Relaxed structures from a DFT study of S on C's site at the Si core of the 90° Shockley partial in SiC (F-43m)

They can include metastable forms and reference structures, such as a clean host or a free molecule. Learned potentials proposed many of the starting structures, and made any amorphous part.

The defect in the dipole's cell (C287SSi288, charge +3, net moment 1 μB), relaxed in r2SCAN:
576
Lattice="15.0888 -15.1411 0.0158 16.9147 15.1411 -0.0209 0 0 12.3218" pbc="T T T"
C 12.055 -10.421 0.009
Si 13.837 -9.785 0.009
C 8.441 -7.895 0.016
C 13.824 -7.885 0.006
Si 15.611 -7.256 0.005
C 15.647 -5.362 0.004
C 20.928 -5.378 0.005
Si 22.702 -4.784 0.021
Si 12.111 -4.734 0.005
C 22.755 -2.9 0.023
C 27.846 -2.918 0.007
Si 2.859 -2.193 0.011
C 2.616 -0.306 0.03
C 14.308 -0.306 -0.002
Si 0.802 0.324 0.003
Si 6.014 0.393 0.007
C 16.282 2.216 -0.004
C 27.269 2.153 0.005
Si 18.088 2.847 -0.007
Si 29.043 2.821 -0.007
Si 12.829 2.91 -0.003
C 18.154 4.735 0
C 23.547 4.676 0.028
C 12.866 4.767 0.004
Si 25.35 5.308 0.003
Si 14.632 5.384 0.001
Si 19.95 5.352 0.004
C 9.339 7.244 -0.004
C 14.635 7.256 0.005
C 19.964 7.252 0.002
Si 11.104 7.856 0.018
Si 16.399 7.889 -0.001
Si 21.747 7.876 0.005
C 11.082 9.715 0.047
C 16.362 9.775 -0.004
C 21.726 9.786 -0.003
Si 12.827 10.356 0.005
Si 18.122 10.408 -0.007
C 18.027 12.298 -0.014
Si 14.469 12.906 -0.018
Si 10.921 0.511 0.129
Si 23.545 2.747 0.064
Si 24.526 -2.325 0.169
C 25.059 -0.502 0.606
Si 8.805 0.511 1.157
C 26.591 -0.495 1.316
S 9.423 -2.715 1.425
C 13.053 -12.938 1.547
C 14.738 -10.406 1.549
C 20.028 -10.361 1.53
Si 16.504 -9.77 1.547
C 11.132 -7.9 1.548
C 16.491 -7.882 1.545
C 21.775 -7.877 1.537
Si 12.936 -7.269 1.549
Si 23.546 -7.288 1.549
Si 18.262 -7.247 1.544
C 12.972 -5.357 1.549
C 18.293 -5.366 1.543
C 7.528 -5.329 1.549
Si 9.355 -4.956 1.522
Si 20.071 -4.75 1.545
Si 14.788 -4.733 1.546
C 20.153 -2.867 1.539
C 14.895 -2.834 1.547
Si 16.722 -2.199 1.538
Si 11.674 -2.066 1.545
C 22.173 -0.382 1.488
C 16.945 -0.314 1.524
Si 18.774 0.315 1.496
Si 30.172 0.309 1.512
C 3.257 2.233 1.533
C 13.658 2.237 1.539
C 18.963 2.201 1.527
C 8.443 2.314 1.461
Si 20.798 2.801 1.533
Si 4.971 2.918 1.515
Si 15.441 2.865 1.538
Si 10.197 2.957 1.521
C 15.498 4.743 1.541
C 20.844 4.706 1.542
C 26.244 4.657 1.539
C 10.217 4.796 1.537
Si 6.692 5.413 1.506
Si 11.989 5.388 1.542
Si 17.279 5.373 1.54
C 22.656 7.239 1.55
C 17.291 7.262 1.54
Si 13.748 7.876 1.546
Si 19.069 7.89 1.54
C 13.713 9.75 1.548
C 19.041 9.788 1.536
Si 15.461 10.396 1.536
Si 20.813 10.428 1.536
C 15.37 12.28 1.524
Si 17.104 12.93 1.524
C 16.891 14.821 1.52
Si 14.811 -12.297 1.55
Si 11.133 -9.826 1.552
Si 7.525 -7.288 1.56
C 23.543 -5.444 1.558
Si 25.292 -4.837 1.625
C 3.822 -2.812 1.558
Si 21.93 -2.272 1.553
Si 26.966 -2.331 1.555
Si 5.582 -2.129 1.569
C 11.795 -0.253 1.591
C 5.339 -0.249 1.609
Si 3.465 0.354 1.563
Si 13.552 0.368 1.556
Si 26.269 2.714 1.552
Si 22.649 5.311 1.568
C 11.988 7.244 1.555
C 25.264 -2.995 1.715
C 24.385 2.103 1.656
Si 23.923 0.228 1.869
C 9.084 -0.273 2.907
C 29.279 -0.338 3.011
Si 21.347 0.268 3.018
Si 27.401 0.26 2.963
Si 7.569 2.964 3.007
C 7.578 4.807 3.039
C 15.715 -12.925 3.09
Si 17.458 -12.28 3.092
C 12.051 -10.428 3.09
C 17.394 -10.399 3.087
Si 13.834 -9.789 3.088
Si 19.145 -9.752 3.08
C 8.44 -7.898 3.099
C 13.824 -7.889 3.088
C 19.131 -7.884 3.082
Si 10.244 -7.287 3.1
Si 15.611 -7.259 3.086
Si 20.895 -7.268 3.079
C 15.648 -5.365 3.086
C 20.904 -5.414 3.084
C 10.266 -5.333 3.091
Si 22.671 -4.843 3.091
Si 6.64 -4.662 3.11
Si 12.104 -4.727 3.088
Si 17.44 -4.733 3.083
C 22.678 -3.019 3.089
C 27.848 -2.904 3.102
C 12.208 -2.813 3.123
C 17.543 -2.845 3.081
C 6.624 -2.665 3.107
Si 2.857 -2.196 3.092
Si 14.094 -2.184 3.109
Si 19.337 -2.221 3.077
C 2.633 -0.305 3.092
C 14.316 -0.302 3.109
C 19.55 -0.333 3.056
Si 0.818 0.326 3.073
Si 16.132 0.334 3.086
Si 10.874 0.363 3.095
C 11.012 2.239 3.056
C 16.29 2.217 3.077
C 21.659 2.155 3.096
C 27.244 2.159 3.065
C 5.819 2.356 3.066
Si 18.096 2.845 3.073
Si 29.032 2.81 3.061
Si 12.795 2.867 3.073
C 12.845 4.738 3.082
C 18.16 4.737 3.078
C 23.544 4.675 3.129
Si 25.35 5.305 3.089
Si 9.341 5.409 3.07
Si 14.621 5.369 3.08
Si 19.957 5.356 3.083
C 14.628 7.246 3.084
C 9.338 7.255 3.081
C 19.976 7.265 3.08
Si 11.107 7.852 3.101
Si 16.396 7.884 3.08
Si 21.765 7.895 3.088
C 11.091 9.7 3.129
C 16.36 9.771 3.076
C 21.762 9.83 3.076
Si 12.826 10.359 3.094
Si 18.12 10.406 3.074
C 18.025 12.296 3.065
Si 14.463 12.915 3.056
Si 8.457 -2.021 3.236
Si 5.999 0.515 3.208
Si 23.534 2.748 3.187
Si 24.359 -2.349 3.266
C 23.846 -0.515 3.731
Si 8.102 0.554 4.256
C 22.308 -0.502 4.405
C 26.735 -0.383 4.548
C 8.434 2.339 4.549
C 13.038 -12.941 4.623
Si 14.805 -12.302 4.628
C 14.734 -10.41 4.629
C 20.028 -10.358 4.629
Si 11.151 -9.8 4.634
Si 16.501 -9.772 4.627
C 11.145 -7.887 4.633
C 16.488 -7.886 4.626
C 21.777 -7.876 4.62
Si 7.539 -7.252 4.643
Si 12.941 -7.26 4.629
Si 18.259 -7.251 4.622
Si 23.547 -7.278 4.636
C 12.973 -5.355 4.626
C 18.288 -5.373 4.624
C 23.545 -5.428 4.644
C 7.547 -5.307 4.638
Si 20.065 -4.764 4.623
Si 9.353 -4.689 4.64
Si 14.787 -4.736 4.628
C 20.139 -2.891 4.621
C 3.801 -2.831 4.628
C 14.905 -2.843 4.638
Si 21.912 -2.328 4.611
Si 26.96 -2.274 4.632
Si 16.722 -2.202 4.627
C 16.945 -0.316 4.623
Si 18.754 0.318 4.604
Si 30.15 0.307 4.57
Si 13.468 0.353 4.641
C 3.254 2.233 4.622
C 13.633 2.225 4.618
C 18.951 2.206 4.617
Si 20.779 2.818 4.621
Si 26.339 2.796 4.638
Si 4.971 2.923 4.618
Si 10.19 2.921 4.587
Si 15.431 2.856 4.615
C 15.492 4.737 4.62
C 20.839 4.72 4.627
C 26.28 4.704 4.624
C 10.215 4.772 4.606
Si 6.695 5.411 4.592
Si 11.984 5.38 4.622
Si 17.277 5.368 4.619
C 11.986 7.238 4.637
C 17.288 7.256 4.62
C 22.663 7.256 4.631
Si 13.747 7.87 4.626
Si 19.067 7.885 4.621
C 13.716 9.742 4.627
C 19.036 9.78 4.614
Si 15.46 10.396 4.615
Si 20.807 10.418 4.618
C 15.369 12.285 4.602
Si 17.105 12.931 4.602
C 16.89 14.824 4.583
Si 25.302 -4.825 4.683
C 25.279 -2.975 4.739
C 9.403 -2.744 4.652
Si 11.311 -2.152 4.663
Si 5.548 -2.145 4.653
C 5.185 -0.279 4.689
C 11.581 -0.273 4.683
Si 3.415 0.347 4.65
C 24.557 2.138 4.742
Si 22.646 5.332 4.65
Si 24.99 0.254 4.954
C 7.873 -0.28 5.988
Si 21.52 0.259 6.048
Si 8.32 -2.152 6.138
C 19.638 -0.337 6.103
C 29.361 -0.342 6.125
Si 27.567 0.259 6.081
C 21.692 2.157 6.138
C 5.872 2.267 6.146
C 11.051 2.339 6.149
Si 7.579 2.956 6.101
C 7.577 4.798 6.128
Si 9.343 5.397 6.146
C 18.027 12.298 6.147
Si 14.468 12.906 6.143
C 15.708 -12.926 6.17
Si 17.451 -12.278 6.172
C 12.056 -10.42 6.174
C 17.393 -10.395 6.167
Si 13.836 -9.783 6.172
Si 19.143 -9.735 6.161
C 8.443 -7.886 6.18
C 13.824 -7.884 6.17
C 19.137 -7.865 6.162
Si 10.24 -7.256 6.17
Si 15.611 -7.257 6.168
Si 20.906 -7.248 6.16
C 15.647 -5.364 6.169
C 20.929 -5.379 6.166
C 10.272 -5.333 6.155
Si 22.703 -4.784 6.182
Si 6.593 -4.702 6.18
Si 12.093 -4.724 6.167
Si 17.439 -4.734 6.165
C 22.756 -2.9 6.184
C 27.845 -2.918 6.167
C 6.526 -2.798 6.173
C 12.194 -2.825 6.165
C 17.547 -2.844 6.165
Si 2.862 -2.194 6.175
Si 14.045 -2.198 6.168
Si 19.348 -2.219 6.154
C 2.618 -0.307 6.19
C 14.287 -0.313 6.165
Si 0.803 0.324 6.163
Si 16.104 0.329 6.153
Si 6.041 0.39 6.191
C 16.276 2.213 6.157
C 27.269 2.154 6.167
Si 18.085 2.846 6.155
Si 23.546 2.751 6.227
Si 29.043 2.822 6.155
Si 12.827 2.906 6.157
C 18.152 4.735 6.161
C 23.549 4.68 6.19
C 12.86 4.762 6.164
Si 25.351 5.319 6.167
Si 14.63 5.381 6.162
Si 19.95 5.353 6.166
C 9.34 7.244 6.157
C 14.633 7.254 6.166
C 19.966 7.254 6.163
Si 11.104 7.856 6.179
Si 16.399 7.888 6.16
Si 21.752 7.882 6.17
C 11.081 9.715 6.207
C 16.362 9.774 6.156
C 21.73 9.791 6.159
Si 12.827 10.356 6.166
Si 18.122 10.408 6.154
Si 24.526 -2.325 6.33
Si 10.962 0.513 6.253
C 25.059 -0.501 6.767
Si 8.754 0.532 7.396
C 26.591 -0.495 7.477
C 9.412 -2.744 7.617
C 22.175 -0.382 7.649
C 8.44 2.327 7.633
C 13.053 -12.939 7.707
Si 14.81 -12.296 7.71
C 14.738 -10.406 7.709
C 20.028 -10.359 7.69
Si 11.131 -9.815 7.714
Si 16.504 -9.77 7.708
C 11.131 -7.89 7.71
C 16.492 -7.884 7.706
C 21.775 -7.876 7.697
Si 12.932 -7.26 7.71
Si 23.546 -7.287 7.71
Si 7.54 -7.243 7.721
Si 18.263 -7.248 7.704
C 12.965 -5.352 7.711
C 18.294 -5.368 7.704
C 23.543 -5.444 7.719
C 7.548 -5.3 7.711
Si 20.072 -4.751 7.706
Si 9.363 -4.681 7.675
Si 14.777 -4.733 7.708
C 20.156 -2.868 7.7
C 3.821 -2.811 7.717
C 14.881 -2.837 7.709
Si 21.931 -2.272 7.714
Si 26.966 -2.331 7.715
Si 11.329 -2.164 7.688
Si 16.707 -2.203 7.7
Si 5.595 -2.141 7.73
C 11.705 -0.294 7.738
C 16.936 -0.317 7.686
Si 13.498 0.348 7.709
Si 18.77 0.313 7.658
Si 30.17 0.309 7.671
Si 3.463 0.353 7.721
C 3.258 2.234 7.693
C 13.639 2.225 7.698
C 18.96 2.2 7.688
Si 26.269 2.719 7.713
Si 20.798 2.803 7.694
Si 4.971 2.921 7.678
Si 15.43 2.857 7.699
Si 10.2 2.957 7.695
C 15.492 4.738 7.702
C 20.846 4.709 7.703
C 26.244 4.662 7.7
C 10.216 4.794 7.698
Si 22.653 5.322 7.729
Si 6.691 5.416 7.668
Si 11.989 5.387 7.706
Si 17.276 5.37 7.701
C 11.987 7.243 7.716
C 17.289 7.26 7.701
C 22.666 7.251 7.711
Si 13.747 7.875 7.707
Si 19.068 7.889 7.701
C 13.712 9.748 7.709
C 19.039 9.787 7.697
Si 15.459 10.395 7.697
Si 20.813 10.429 7.697
C 15.368 12.279 7.684
Si 17.1 12.929 7.683
C 16.887 14.821 7.677
Si 25.293 -4.836 7.785
C 5.337 -0.253 7.771
C 24.386 2.105 7.817
C 25.265 -2.995 7.875
Si 23.924 0.229 8.03
C 9.098 -0.277 9.075
Si 27.401 0.26 9.123
C 15.712 -12.925 9.249
C 12.052 -10.428 9.248
C 17.393 -10.399 9.247
Si 13.834 -9.787 9.248
Si 19.144 -9.751 9.241
C 13.825 -7.888 9.247
C 19.131 -7.884 9.243
Si 15.611 -7.259 9.245
Si 20.895 -7.267 9.241
Si 10.235 -7.247 9.244
C 15.648 -5.367 9.244
C 20.905 -5.414 9.245
C 10.255 -5.306 9.238
Si 12.082 -4.711 9.248
Si 17.438 -4.735 9.242
C 22.679 -3.019 9.25
C 17.543 -2.847 9.237
Si 2.847 -2.196 9.243
Si 14.032 -2.191 9.246
Si 19.337 -2.222 9.236
Si 8.59 -2.107 9.16
C 2.619 -0.305 9.244
C 19.55 -0.334 9.215
C 29.279 -0.338 9.171
Si 0.812 0.325 9.229
Si 16.109 0.331 9.238
Si 21.347 0.268 9.178
C 11.014 2.241 9.224
C 16.282 2.214 9.236
C 27.244 2.159 9.225
C 5.816 2.364 9.227
Si 18.091 2.843 9.232
Si 29.032 2.811 9.22
Si 12.793 2.866 9.239
Si 7.564 2.977 9.184
C 12.845 4.737 9.243
C 18.158 4.736 9.238
C 7.576 4.815 9.202
Si 25.351 5.315 9.247
Si 9.341 5.41 9.235
Si 14.62 5.368 9.242
Si 19.956 5.355 9.242
C 14.628 7.245 9.245
C 9.338 7.256 9.242
C 19.975 7.264 9.241
Si 16.394 7.883 9.241
Si 21.766 7.898 9.245
C 16.358 9.769 9.237
C 21.759 9.829 9.237
Si 18.117 10.405 9.234
C 18.018 12.295 9.223
Si 14.463 12.915 9.216
Si 17.455 -12.279 9.252
C 8.442 -7.889 9.258
Si 22.672 -4.843 9.252
Si 6.641 -4.649 9.252
C 27.848 -2.904 9.263
C 12.158 -2.803 9.258
C 6.64 -2.664 9.255
C 14.277 -0.307 9.262
Si 10.865 0.365 9.266
C 21.66 2.156 9.256
Si 23.534 2.751 9.346
C 23.546 4.678 9.29
Si 11.108 7.852 9.262
C 11.091 9.7 9.289
Si 12.826 10.359 9.255
Si 24.36 -2.349 9.427
Si 5.989 0.521 9.363
C 23.847 -0.514 9.892
Si 8.092 0.554 10.388
C 22.308 -0.502 10.564
C 26.735 -0.383 10.708
Si 30.149 0.306 10.731
C 8.435 2.339 10.707
C 16.889 14.824 10.744
C 13.038 -12.941 10.783
Si 14.804 -12.302 10.788
C 14.734 -10.41 10.789
C 20.026 -10.355 10.79
Si 11.152 -9.801 10.787
Si 16.501 -9.772 10.788
C 11.146 -7.888 10.777
C 16.488 -7.886 10.787
C 21.777 -7.875 10.782
Si 7.537 -7.252 10.795
Si 12.941 -7.259 10.784
Si 18.259 -7.251 10.783
Si 23.547 -7.278 10.798
C 12.972 -5.353 10.783
C 18.289 -5.374 10.784
C 23.545 -5.427 10.805
C 7.544 -5.308 10.794
Si 20.065 -4.764 10.783
Si 25.302 -4.825 10.844
Si 9.348 -4.686 10.777
Si 14.786 -4.734 10.781
C 20.14 -2.891 10.78
C 3.784 -2.835 10.779
C 14.902 -2.841 10.771
C 9.386 -2.734 10.768
Si 21.912 -2.328 10.771
Si 26.96 -2.274 10.793
Si 16.719 -2.202 10.774
Si 5.518 -2.14 10.763
Si 11.307 -2.139 10.807
C 5.155 -0.275 10.832
C 16.939 -0.316 10.774
Si 3.4 0.346 10.801
Si 18.75 0.318 10.759
Si 13.45 0.352 10.806
C 3.248 2.234 10.781
C 13.636 2.225 10.781
C 18.949 2.206 10.775
Si 20.779 2.817 10.78
Si 26.34 2.796 10.797
Si 4.964 2.926 10.779
Si 10.194 2.918 10.76
Si 15.429 2.854 10.777
C 15.492 4.737 10.781
C 20.839 4.719 10.787
C 26.28 4.704 10.782
C 10.215 4.773 10.769
Si 22.645 5.331 10.809
Si 6.693 5.413 10.756
Si 11.985 5.379 10.786
Si 17.276 5.367 10.779
C 11.987 7.238 10.798
C 17.287 7.255 10.78
C 22.662 7.255 10.792
Si 13.748 7.871 10.787
Si 19.065 7.883 10.78
C 13.716 9.742 10.788
C 19.033 9.778 10.774
Si 15.46 10.396 10.776
Si 20.802 10.415 10.772
C 15.368 12.285 10.763
Si 17.103 12.931 10.762
C 25.279 -2.975 10.9
C 11.578 -0.266 10.858
C 24.558 2.138 10.902
Si 24.99 0.254 11.115
Si 8.127 -2.052 12.005
C 7.794 -0.244 12.089
Si 21.519 0.258 12.207
Si 27.567 0.258 12.242
C 15.706 -12.926 12.331
Si 17.449 -12.279 12.332
C 17.393 -10.394 12.329
Si 19.142 -9.735 12.324
C 19.136 -7.865 12.324
Si 10.249 -7.294 12.312
Si 20.906 -7.248 12.323
C 10.279 -5.358 12.3
Si 6.583 -4.717 12.319
Si 17.44 -4.732 12.323
C 6.474 -2.811 12.311
C 12.232 -2.825 12.306
C 17.545 -2.842 12.319
Si 14.097 -2.189 12.305
Si 19.348 -2.218 12.312
C 19.636 -0.337 12.26
C 29.363 -0.341 12.287
Si 16.115 0.333 12.308
C 21.691 2.156 12.298
C 5.864 2.27 12.302
C 11.07 2.346 12.314
Si 7.578 2.949 12.261
C 7.576 4.795 12.289
Si 9.342 5.397 12.308
